First-principles data

When Ga3PSb2 (space group P3m1) (at 3 GPa) is calculated with GGA-PBE, the lattice constant a is 4.141 Å, the c-axis length is 20.55 Å, the density is 5.264 g/cm3, the mean nearest-neighbour distance is 2.504 Å, the shortest center-to-vertex distance in the Sb coordination polyhedron is 2.582 Å and the maximum distance from Sb to its first-shell neighbors is 2.656 Å.